* Sr$_4$(CN$_2$)N$_2$ (Pnma): hybrid DFT (HSE06) calculated band gap 2.14 eV
* Sc$_2$Ni$_2$In (P4/mbm), compare: mixture: LDA against the same mixture relaxed again energy in LDA above the mixture of its competing phases 9 meV per atom
* CuZn$_2$GaTe$_4$ (I-42m), (001) slab: DFT (r2SCAN) surface energy 0.46 J/m²
* GdScO3 (P63cm), (11-20) surface: DFT (r2SCAN) ionization energy 5.84 eV
* YSiI (P-3m1): r2SCAN+rVV10 bulk modulus 34 GPa
* Nb$_2$CS MAX phase (P6$_3$/mmc): r2SCAN+rVV10 surface energy of the lowest termination of the easiest face 0.69 J/m², work function of the lowest termination of the easiest face 5.80 eV
* Li$_2$Zn$_5$Si$_5$O$_{16}$ (P1), (01-2) slab: r2SCAN+U (remark: may be polar) surface energy 1.07 J/m²
* WTe$_3$O$_{12}$ (P-1): hybrid DFT (HSE06) formation energy -1.10 eV per atom